Simulation summary

* low-density a-InGaZnO₄ (5.53 g/cm³) with interstitial H, 168-atom model no. 8: r2SCAN (remark: a learned potential made the glass; not checked against measurements; the RPA puts such levels lower in energy) +1/-1 charge-state transition level measured downward from the CBM (each charge at its preferred site, non-hydride configurations excluded at -1) -0.89 eV, energy of the conduction band minimum relative to the (+1/-1) transition level, between each charge state's most favourable site -0.55 eV